Simulation summary

MgZn2Ga [Cmcm]
functional: DFT-r2SCAN
absorption cross section per unit volume of a small sphere in water from 400 to 700 nm: 6.2 μm²/μm³
absorption cross section per unit volume of a small sphere in water from 700 to 1350 nm: 3.0 μm²/μm³

Ag3CoPd3O8 [C2/m]
functional: r²SCAN+U
electron occupation of the 2p subshell per oxygen atom: 4.9
DOS-weighted average of E − EF over occupied O 2p states: -4.69 eV

ScCu5Zn7 [Imm2]
functional: DFT-r2SCAN
Vzz(Sc): 0.80 ×10²¹ V/m²
EFG asymmetry parameter η at the Sc site: 0.11
magnitude of e²qQ/h at the Sc site: 4.26 MHz
highest NQR transition frequency for Sc: 0.912 MHz

RbNa2GaO3 [Cmcm]
functional: DFT-r2SCAN
electron DOS mass mde: 0.37 m0
NC (300 K): 5.6e+18 per cm³
splitting between the lowest and second-lowest conduction bands: 3.03 eV
mh: 6.0 m0
hole density-of-states effective mass: 5.7 m0
valence-band effective DOS at 300 K: 3.4e+20 per cm³

MgGaF6 [Fm-3m]
functional: DFT-r2SCAN
Vzz(Mg): 0.00 ×10²¹ V/m²
Vzz(Ga): 0.00 ×10²¹ V/m²
Vzz(F): 6.89 ×10²¹ V/m²
EFG asymmetry parameter η at the F site: 0.00

Ta2Ru3Zn [P4/mmm]
functional: DFT-r2SCAN
total DOS at the Fermi energy calculated with SOC: 0.28 per eV per atom
cohesive energy including spin-orbit coupling: 6.27 eV/atom

FrRb2Ga9 [I-4m2]
functional: r²SCAN shifted to the HSE06 gap
refractive index n (λ → ∞): 5.06
optical permittivity ε_opt: 25.6
refractive index at a wavelength of 589 nm: 4.65
double refraction at long wavelengths: 0.427
birefringence at 589 nm: 1.315
direct-transition absorption onset at α = 1 × 10⁴ cm⁻¹: 0.74 eV

BaCoRuO6 [P312]
functional: r²SCAN+U
convex hull distance ΔE_hull: 45 meV atom⁻¹
ρ: 5.23 g/cm3